Calculated properties

With r²SCAN, we obtain for disilicon dinitride oxide (space group C2/c) an electron effective mass m* of 0.72 m_0.
Calculations on Ca2SBr2 (space group R-3m) with r2SCAN+rVV10 yield an electron effective mass m* of 0.87 m_0.
Calculations on Y2CBr2 (space group P-3m1) with r2SCAN+rVV10 yield an electron effective mass m* of 0.52 m_0.
With r²SCAN, we obtain for AgGaSeS (space group Pmm2) an electron effective mass m* of 0.13 m_0.